formula & symmetry & functional & remark & B$_0$ [GPa] \\
\hline
monoclinic PbSi$_3$C$_4$ & Cm, monoclinic & GFN1-xTB (tight binding) & - & 175 \\
tetragonal CuAl$_3$ & P4/mmm, tetragonal & EAM (force field) & - & 95 \\
Ge2SSe & R-3m & PET-OMAD-S (machine-learned potential) & - & 66 \\
MnFeNi2 & Pmmm & MEAM (force field) & not the ground state & 173 \\